Computed values

Compound  Space group  Case  Method  Result  experiment
VTiO4  Pc  -  r2SCAN+U  shear modulus G 99 GPa; Young's modulus 257 GPa  -
RuP4  C2/c  -  r2SCAN  calculated density 4.80 g/cc; decomposition energy ΔEd (compound minus competing phases) 45 meV/atom; cohesive energy 4.45 eV per atom  RuP4 (r (CdP4 type), P21/c): density 4.86 g/cm³ (298 K, X-ray density)
MnCaTeO6  P312  temperature: 300  Boltzmann equation in PET-OMat, on a structure that the potential relaxed and DFT didn't  mean lattice thermal conductivity κL at 300 K (BTE, machine learning potential) 8.53 W/mK; κph at 300 K along the most thermally conductive direction, from the BTE using a machine learning potential (MLP) 10.82 W/mK; lattice thermal conductivity along the least conductive direction at 300 K (BTE, machine-learned potential) 3.95 W/mK; κL,max/κL,min at 300 K (MLIP, BTE) 2.74; mean phonon thermal conductivity κph at 300 K for isotopically pure material (Boltzmann transport, machine-learned force field) 8.66 W/mK; mean relative phonon linewidth at 300 K (BTE, machine-learning potential) 1.00 %  -
CdK2GeTeSeS2  Cm  -  r2SCANh  enthalpy of formation -0.94 eV per atom  -